Computed values

[r2SCAN+SOC] A15 Ti3Ir, Al_Ti, 1 out of 24: energy of substitution = -0.40 eV